Calculated properties

Q: What does SOGGA give for a nanosheet of monoclinic W₂ReS₅Se in Cm, No. 8 (2 layers)?
A: The electronic DOS in a window of about ±0.2 eV centered on the Fermi energy is 0.440 states/eV per atom.